Computed values

| crystal | symmetry | system | method | work function Φ [eV] |
|---|---|---|---|---|
| Y4P2S(01-18) | R-3m | - | DFT-r2SCAN | 2.94 |
| TaMo | Pm-3m | (210) surface | DFT-r2SCAN | 4.06 |
| TaWSi4 | P4/nmm | (103) surface | DFT-r2SCAN | 4.83 |
| HfRhBi(001) | Pnma | - | r²SCAN+rVV10 | 3.98 |